DFT results

Task: estimate the DFT (r2SCAN) result for HfGeSi (#63).
Answer: modulus of rigidity 88 GPa and elastic modulus (E) 215 GPa

Q: What does DFT (r2SCAN) give for KTlLa2Th2Ti2O12 (#51)?
A: The modulus of rigidity is 41 GPa and the elastic modulus (E) is 108 GPa.

Task: estimate the DFT (r2SCAN) result for TiCoSb (#189).
Answer: modulus of rigidity 57 GPa and elastic modulus (E) 150 GPa
In experiments on TiCoSb (half-Heusler, F-43m), the Young's modulus is 196 GPa (polycrystal, spark plasma sintered, PEM).

Task: estimate the DFT (r2SCAN) result for YSc3Hf5Ge8Se24 (#8).
Answer: modulus of rigidity 20 GPa and elastic modulus (E) 49 GPa

Q: What does DFT (r2SCAN) give for Y3ZrTiSn3 (#188)?
A: The modulus of rigidity is 53 GPa and the elastic modulus (E) is 129 GPa.

Task: estimate the DFT-PBEsol result for CaTbFe2Si4 (#6).
Answer: modulus of rigidity 67 GPa and elastic modulus (E) 170 GPa

Task: estimate the DFT (r2SCAN) result for Ni7Ge3 (C2/m).
Answer: modulus of rigidity 81 GPa and elastic modulus (E) 212 GPa

Q: What does r2SCAN+U give for KCu3Co4Mn2O12 (P321)?
A: The modulus of rigidity is 44 GPa and the elastic modulus (E) is 113 GPa.

Task: estimate the DFT (r2SCAN) result for GdBi11O12(CO3)(SO3)5 (#1).
Answer: modulus of rigidity 30 GPa and elastic modulus (E) 76 GPa

Q: What does r2SCAN+U give for Bi3Fe5O12 (#230)?
A: The modulus of rigidity is 56 GPa and the elastic modulus (E) is 148 GPa.

Q: What does DFT (r2SCAN) give for CaGe3Se6 (#146)?
A: The modulus of rigidity is 13 GPa and the elastic modulus (E) is 32 GPa.

Task: estimate the DFT (r2SCAN) result for Sc4HC2SbO (P63mc).
Answer: modulus of rigidity 54 GPa and elastic modulus (E) 139 GPa

Q: What does DFT (r2SCAN) give for TiW2N3 (R32)?
A: The modulus of rigidity is 244 GPa and the elastic modulus (E) is 603 GPa.

Q: What does r2SCAN+U give for Ba2CeN2 (#166)?
A: The modulus of rigidity is 11 GPa and the elastic modulus (E) is 29 GPa.

Q: What does r2SCAN+rVV10 give for BaTa6Re4As4 (P4/mmm)?
A: The modulus of rigidity is 69 GPa and the elastic modulus (E) is 175 GPa.

Task: estimate the DFT (r2SCAN) result for Ca9Nb2O9 (#139).
Answer: modulus of rigidity 76 GPa and elastic modulus (E) 189 GPa

Q: What does DFT (r2SCAN) give for Rh7Sn (Fm-3m)?
A: The modulus of rigidity is 128 GPa and the elastic modulus (E) is 327 GPa.

Q: What does DFT (r2SCAN) give for Co2Pt5Cu (#139)?
A: The modulus of rigidity is 88 GPa and the elastic modulus (E) is 234 GPa.

Q: What does DFT (r2SCAN) give for InTaF6 (#148)?
A: The modulus of rigidity is 8 GPa and the elastic modulus (E) is 21 GPa.

Task: estimate the DFT (r2SCAN) result for FeB-type NdPt.
Answer: modulus of rigidity 32 GPa and elastic modulus (E) 86 GPa

Q: What does r2SCAN+rVV10 give for 1T-HfTe2 (P-3m1)?
A: The modulus of rigidity is 21 GPa and the elastic modulus (E) is 50 GPa.

Q: What does DFT (r2SCAN) give for CaY6TcSi8O28 (P1)?
A: The modulus of rigidity is 60 GPa and the elastic modulus (E) is 152 GPa.

Task: estimate the DFT (r2SCAN) result for TaNi6Be (Fm-3m).
Answer: modulus of rigidity 103 GPa and elastic modulus (E) 267 GPa

Q: What does DFT (r2SCAN) give for YTiNbO6 (#14)?
A: The modulus of rigidity is 79 GPa and the elastic modulus (E) is 205 GPa.